Tl2SeF in P4/nmm by r²SCAN+rVV10 => first-neighbor distance r(Tl–F) 2.50 angstrom, first-neighbor distance r(Tl–Se) 2.91 angstrom
TlSnVF6 (thallium tin vanadium fluoride) in P1 by r²SCAN+U shifted to the HSE06 gap => direct absorption onset at α = 1 μm⁻¹ 3.61 eV, computed absorption edge offset above Eg 0.14 eV, direct absorption onset at α = 10 μm⁻¹ 6.66 eV, optical absorption coefficient for vertical transitions at a wavelength of 589 nm 0.00 per μm, ideal solar cell efficiency η (thickness L = 0.5 μm, direct absorption) 0.3 %
Ni6RhGe (nickel rhodium germanide) in C2/m by r²SCAN => electric field gradient (EFG) Vzz at rhodium nuclei 2.24 ×10²¹ V/m², η of the EFG at Rh 0.49, electric field gradient (EFG) Vzz at germanium nuclei 0.76 ×10²¹ V/m², η of the EFG at Ge 0.34, absolute value of eQV_zz/h at the germanium nucleus 3.61 MHz, highest pure quadrupole resonance frequency of germanium 0.597 MHz
AgRu(PO4)2 in C2/m by r²SCAN => volume dependence of the magnetic moment, ∂ln m/∂ln V -0.13, bulk modulus (K) 33.3 GPa
intermetallic WPt9Al2 in P4/mmm by r²SCAN => electric field gradient (EFG) Vzz at tungsten nuclei 5.26 ×10²¹ V/m², η of the EFG at W 0.00, electric field gradient (EFG) Vzz at aluminum nuclei 0.16 ×10²¹ V/m², η of the EFG at Al 0.00, absolute value of eQV_zz/h at the aluminum nucleus 0.561 MHz, highest pure quadrupole resonance frequency of aluminum 0.168 MHz
ordered Ta0.5Nb1.5CAs in P3m1 by r²SCAN => optical reflectivity R at 450 nm 45 %, optical reflectivity R at 550 nm 52 %, optical reflectivity R at 633 nm 56 %, optical reflectivity R at 650 nm 56 %
Sc3Se2S2 in C2/m by r²SCAN => shear modulus of elasticity 44.2 GPa, modulus of elasticity in tension 107 GPa, Poisson's ratio ν 0.22, mass per unit volume 3.89 g/cc, bulk modulus (K) 62.1 GPa, universal anisotropy factor AU 0.35
intermetallic Cu5Al in Cmmm by r²SCAN => unscreened plasma energy of the conduction electrons 8.36 eV, minimum Drude plasma frequency over polarization directions 7.98 eV, lowest plasmon energy 11.85 eV, plasmonic quality factor −ε1/ε2 at 633 nm 3.7, opaque-surface solar absorptance α_sol 19 %, luminous transmittance of a 10 nm thick film 51 %